With LDA, we obtain for zinc-blende aluminum phosphide [F-43m] an electron effective mass of 0.31 m_e.
Calculations on GeZr₃O₈ [C222] with PBE yield an electron effective mass of 1.68 m_e.
Calculations on Ba₂HfPbO₆ [Cmmm] (in the Sr₂HfPbO₆ lattice) with r2SCAN yield an electron effective mass of 0.23 m_e.
Calculations on Sn₂GeSiO₈ [I-4] with PBEsol yield an electron effective mass of 0.21 m_e.
With r2SCAN, we obtain for ferroelectric lithium niobate [R3c] (remark: doubtful) an electron effective mass of 1.12 m_e.
With r2SCAN, we obtain for Ba₃Ti₂SnO₉ [Cmmm] (at 5 gigapascals) an electron effective mass of 2.05 m_e.
Calculations on titanium orthosilicate [Cmmm] with r2SCAN yield an electron effective mass of 0.88 m_e.
With LDA, we obtain for WMo3S3Te5 [Pm] (at 1 GPa) (remark: doubtful) an electron effective mass of 0.58 m_e.